Computed values

Cu3Sn2Bi(10-10) surface (P63/mmc), 7.3 Å thick | r2SCAN+SOC | work function: 4.39 eV
V3GaO8 (Cm), Ti_V (site 1 of 3), Ti doping level: 16.7% | DFT-r2SCAN | calculated widest gap near the Fermi level: 1.190 eV
BaMg2Ge2, (100) film, about 9 Å thick, with Cd for the outermost Mg | DFT-PBEsol | mean distance to the nearest neighbour: 2.801 Å | height between the outermost atoms: 6.937 Å | distance from a replaced site to the nearest atom of the rest of the film: 2.646 Å
naquite (FeSi), Ir_Si, Ir doping level: 12.5% | HLE17 (remark: doubtful: the moment doesn't fit the electron count, so bands are partly filled on this k-mesh) | net spin moment of the cell: 14.38 μB | largest spin moment on one atom: 2.367 μB